PBEsol ΔSCF on r2SCAN+rVV10 geometries run on α-cristobalite SiO2(101) with 4.9 single silanols per nm², surface O atom (bonded to H and Si, and to Al of the adsorbate; donating an H bond to O; 0.2 Å below the adsorbate-free surface's top heavy atom) beside the adsorbed product of the step O-AlMe2* + O3 → O-AlMe(CH2-OOOH)* (earlier: AlMe3 monomer binds at O-H and loses Me as CH4), coverage 0.61 per nm² (remark: its lab check passed, but had no case like this; the product may have lower forms) finished: O 1s core ionization energy (relative to the vacuum level of the surface with no adsorbate, calibrated using one experimental peak) = 539.69 eV, oxygen 1s core-electron binding energy shift (ΔCEBE) from the same level in the substrate = 1.75 eV